First-principles data

Fr2SnAs2 (space group Ibam) was studied in r2SCAN+rVV10, where its mass per unit volume equals 5.83 g/cm3 and its formation energy ΔEcp relative to the most competing phases equals -54 meV/atom.
monoclinic La2NiScO6 (space group C2/m) was studied in r2SCAN+U, where its mass per unit volume equals 6.42 g/cm3 and its formation energy ΔEcp relative to the most competing phases equals 42 meV/atom.
Within r2SCAN+rVV10, CsZn2Sb2 (space group I4/mmm) is found to have a mass per unit volume of 5.68 g/cm3, a formation energy ΔEcp relative to the most competing phases of -16 meV/atom, a cohesive energy of 2.30 eV/atom and a density of states at the Fermi energy of 0.21 per eV per atom.
Within DFT-PBE, tetragonal KAuSe2 (space group P4/mbm) is found to have a mass per unit volume of 5.59 g/cm3, a formation energy ΔEcp relative to the most competing phases of -28 meV/atom and a cohesive energy of 2.89 eV/atom.
VO (space group R3m) was studied in r2SCAN+U, where its mass per unit volume equals 5.50 g/cm3 and its formation energy ΔEcp relative to the most competing phases equals 56 meV/atom. Experiment gives VO (Fm-3m) a density of 5.758 g/cm³.
Al3VO6 (space group R3) was studied in DFT-PBE, where its mass per unit volume equals 4.13 g/cm3, its formation energy ΔEcp relative to the most competing phases equals 67 meV/atom and its cohesive energy equals 6.18 eV/atom.
Within DFT (r2SCAN), orthorhombic VOF (space group Pmn21) is found to have a mass per unit volume of 4.38 g/cm3, a cohesive energy of 5.77 eV/atom and a density of states at the Fermi energy of 0.087 per eV per atom. As measured, VOF (rutile, P42/mnm) has a density of 4.46 g/cm³ (directly observed density).
orthorhombic ThNi2P2 (space group Pnma) was studied in DFT (r2SCAN), where its mass per unit volume equals 8.62 g/cm3, its formation energy ΔEcp relative to the most competing phases equals -56 meV/atom, its cohesive energy equals 5.52 eV/atom and its density of states at the Fermi energy equals 0.48 per eV per atom.